DFT results

| Formula | Space group | System | Theory | Remark | Result |
|---|---|---|---|---|---|
| cubic Y2O3 | Ia-3 | oxygen vacancy, net spin 0 μB at charge 0 and 1 μB at charge -1 | HSE06 + one-dimensional multiphonon theory | depends on where the coupling is taken; such values missed their lab check badly, and real capture can be far faster | direct multiphonon capture cross-section at 300 K (electron capture at charge 0) 1.6e-18 cm²; direct multiphonon capture cross-section at 150 K (electron capture at charge 0) 1.1e-18 cm²; direct multiphonon capture cross-section at 450 K (electron capture at charge 0) 2.1e-18 cm²; direct multiphonon capture coefficient at 300 K (electron capture at charge 0) 2.6e-11 cm³/s; activation energy of the capture cross-section near 300 K (electron capture at charge 0) 0.02 eV |
| a-Si3N4 with 4.3 NH2/nm² and 4.3 NH/nm² | - | reaction EtOH → OEt* + H* (by O-H scission, opening one of the surface's Si-N bonds; EtOH = ethanol), 1.16 nm² cell, gas at 10 Pa | transition-state theory on optB88-vdW//r2SCAN+rVV10 | r2SCAN+rVV10 missed its lab check on sticking probabilities; its edge-sharing tetrahedra may be unusually reactive; one patch of a glass that a learned potential made; the slab has a lower form | Arrhenius activation energy of the reaction from the adsorbed state (250 °C) 1.22 eV; log10 of the rate constant of the reaction from the adsorbed state in s⁻¹ (250 °C) 0.1; log10 of the reverse rate constant in s⁻¹ (250 °C) -1.2; log10 of the forward rate per site in s⁻¹, ignoring the reverse reaction (250 °C) -4.3 |
| aqueous cleavage of the Ga-O bond of Ga(OH)2(H2O)-OZn(OH)(H2O)2 (a cluster model of an oxide of In, Ga, Zn or Sn, such as IGZO or ITO) by HF with H3O⁺ | - | 3 further explicit waters, etchant at 1 mol/L, its parts already together, a path on which the metal first binds the new group | LC-ωPBE-D3(BJ)/SMD//B3LYP-D4 | this method missed its lab check; the metal has fewer neighbors than in many solids, so may react far more easily than its film; the metal may hold too few waters; ωB97M-V's barriers on metals are below measured ones; forms with a further bridge, which can be much lower, were left out | Gibbs energy barrier at 25 °C (largest rise from the reactants or any minimum reached first) 61.7 kJ/mol; log10 of the Eyring rate per bond in s⁻¹ (25 °C, 1 mol/L of preassociated etchant) 2.0 |
| wurtzite AlN co-doped with Sr (8.33% of cation sites) and Zr (8.33% of cation sites) | - | stress-free, one quasi-random Al40Sr4Zr4N48 cell, single domain | PBEsol | not checked against measurements | piezoelectric constant e33 1.59 C/m²; piezoelectric constant e31 -0.62 C/m²; piezoelectric constant e15 -0.41 C/m²; piezoelectric constant e31,f of a clamped film -1.27 C/m² |
| gaseous SOBr | - | name: bromooxosulfur | ωB97M-V//ωB97X-D3(BJ) | a ground state's spin is unsure | Br 4p share of the extra electron's orbital in the relaxed anion 94 %; root-mean-square radius of the extra electron's orbital in the relaxed anion 1.5 Å |
| O vacancy near the interface of amorphous Al2O3 on bixbyite In2O3(001) | - | 0.0 Å into the amorphous Al2O3 from interface 2, total charge +1, reaction: H in the O vacancy → the vacancy + H on a nearby anion | HISS | one path at one site in one model; not checked against measurements | forward barrier 2.14 eV |
| a vacancy of N at the 180° domain wall on (10-10) in wurtzite AlN | - | the zigzag inversion boundary IDB*, charge +1, one defect per 93 Å² of wall | PBEsol on r2SCAN+rVV10 geometries | not checked against measurements; uncorrected for its images' field, which can attract the wall | binding energy to the wall (positive if they attract) 0.201 eV; size of its energy difference between the two domains 0.000 eV |
| bare Ru(0001) | - | band of the N-H stretch of NH bonded to C and Ru (one mode per cell) at the reacting site after the step aniline → NHPh* + H* (aniline dissociates at a bond to H), 1.0 nm² cell | PBEsol | not checked against measurements; the product may have lower forms | infrared intensity (per cell, field normal to the surface) 0.4 km/mol |
| monoclinic InGaZnO4 | P2/m | gallium vacancy next to a hafnium-for-indium substitution, Ga and Zn ordered in rows, charge -1, spin 1/2, on the In site with 6 O at a mean 2.19 Å, about C1 symmetry, nucleus: Zn with 4 O at 1.95 to 2.00 Å, 1.96 Å from the atom with the most spin, the higher in isotropic coupling's size of 2 such | PBEsol on HSE06 geometries | - | net spin on the atom (in its Voronoi cell) 0.022 electrons |
| second transition state in the aqueous cleavage of the Si-N bond of Si(NHSiH3)2(OH)-NHSiH3 (a cluster model of silicon nitride) by H3PO4 with H3O⁺ | - | 3 further explicit waters, etchant at 1 mol/L, its parts already together, associative path; at this point: H transfer | ωB97M-V/SMD//B3LYP-D4 | - | Si-N Wiberg bond order (bond to the leaving group) 0.43; intrinsic atomic orbital charge on the central Si 1.75 e; intrinsic atomic orbital charge on the leaving N -0.94 e |
| SiO2 on Si0.75Ge0.25(110) biaxially strained to the Si lattice constant | - | Si atom (bonded to 4 O at 1.57 to 1.74 Å; 2.4 Å from the defect's centre; 2.2 Å into the amorphous SiO2 from the interface) at interstitial H (charge +1; 3.0 Å into the amorphous SiO2 from the interface) in a stack | PBEsol ΔSCF on HSE06 geometries | atoms' shifts narrowly missed their lab check; one small model of the interface; the frozen core made Si's shifts 12% too large in test molecules; includes this model's interface dipole | core-level Si 2p binding-energy shift (relative to the mean line inside the Si0.75Ge0.25 without the defect) 4.40 eV; initial-state part of the Si 2p shift (relative to the mean line inside the Si0.75Ge0.25 without the defect) 2.42 eV; final-state (screening) part of the Si 2p shift (relative to the mean line inside the Si0.75Ge0.25 without the defect) 1.98 eV |
| (0001)-oriented wurtzite ZnO between shorted (111)-oriented palladium electrodes | - | 8 cation planes thick, fcc Pd strained to fit the film, abrupt single-domain model | PBEsol with a finer k-mesh on r2SCAN+rVV10 geometries | the same calculation in r2SCAN+rVV10 missed its lab check; sensitive to spin; a band edge is near the Fermi level in r2SCAN+rVV10, so carriers may spill into the film; includes any change in the interface's bonding | change in the electron barrier on polarization switching (pointing away from the electrode minus toward it) -0.17 eV |